With vdW-DF3-opt1, we obtain for Sr6Pt2Au (P-31m) an energy of formation of -0.6 eV/atom.
With HSE06, we obtain for Fe6IrSi (R-3m) (with the lattice vectors of Fe6IrGa) a net moment of 2.4 μB/atom.